First-principles data

Formula; Symmetry; System; Functional; Remark; Result
pristine copper (111) substrate; -; "surface Cu atom (bonded to 9 Cu, and to B and Cl of the adsorbate; 0.1 Å above the adsorbate-free surface's top heavy atom) beside the adsorbed product of the step BCl3 → BCl2* + Cl*, adsorption density 1.14 nm⁻²"; r²SCAN on r²SCAN+rVV10 geometries; the product may have lower forms; "ground-state q_Bader(Cu) 0.13 e; Bader charge on core-ionised Cu, counting the hole's positive charge 0.63 e"
H-terminated Ge(110) (one H per surface Ge atom); -; etch step (*Ge)(*GeH)2Ge(NH2) + HF(g) → (*Ge)(*GeH)GeF(NH2) + *GeH2 (HF breaking the Ge-Ge chain bond), 1.36 nm² surface cell; HSE06-D3(BJ)//r²SCAN+rVV10 with a ωB97M-V cluster correction; not checked against measurements; "energy of adsorption before reaction (negative = favourable) -0.57 eV; reaction energy ΔEr (product relative to isolated reactants) 0.75 eV"
added Mo atom in a-Y2Si2O7; -; in the 0 charge state, mean over the most stable site of each cell; PBEsol on r²SCAN geometries; "not checked against measurements; a learned potential made the glass"; "incorporation energy with respect to bulk Mo 4.35 eV; incorporation energy relative to an isolated Mo atom -2.77 eV"
bare Ir(111); -; ordered monolayer of the thiol C7H8S (R-SH → RS* + ½ H2, R = benzyl), 5.24 molecules per nm², 2 per cell; optB88-vdW on rev-vdW-DF2 geometries; "not checked against measurements; a thicker slab probably binds a little more strongly"; energy of reaction per attached molecule starting from the unfunctionalised substrate and the gas (negative if downhill) -2.04 eV
*CH3CH(CH3)OH → *CH3CH(CH3)O + *H on Mo(110) predosed with fluorine to 10.7 atoms nm⁻²; -; surface cell area 1.12 nm²; r²SCAN+rVV10//rev-vdW-DF2; "the same calculation in rev-vdW-DF2 missed its lab check on clean surfaces' barriers; the layer has a lower arrangement that the search missed; the barrier may be too high, as the path starts above the reactants' lowest state"; "Ea from the adsorbed reactant 0.85 eV; ΔΔE_TS (covered − clean, each vs. gas phase) 0.22 eV"
Al3Ti; I4/mmm; randomly placed Ti atoms on Al sites, D022 structure, 6.2 per 100 lattice sites, or 8% of the Al sites, begun with parallel moments, atoms at rest, averaged over directions, two spin channels in parallel; LDA + Kubo-Greenwood on PBEsol geometries; "spin mixing could raise it; relaxed without spin"; "electrical resistivity in the T → 0 limit 141 μΩ·cm; residual electrical resistivity normalized by defect concentration 23 μΩ cm per % of sites"
fluorinated β-Ga2O3(010), with 11.6 F per nm²; -; reaction Ga* + 3 F* + 3 Hacnac(g) → Ga vacancy + Ga(acnac)3(g) + 3 HF(g) (acnac = 4-iminopent-2-en-2-olate) at a top Ga atom (originally bonded to 3 F and 2 O), 1.37 nm² cell; ωB97M-V//r²SCAN+rVV10; "r2SCAN+rVV10 missed its lab check on which materials etch; the surface is metastable, as it has a lower form"; net reaction energy per atom removed 4.04 eV
the gas-phase dissociative electron attachment e⁻ + Nb(iPr)Cl4 → Nb(iPr)Cl3⁻ + Cl; -; -; ωB97M-V//ωB97X-D3(BJ); not checked against measurements; minimum energy thermochemically required for the reaction at 0 K 0.93 eV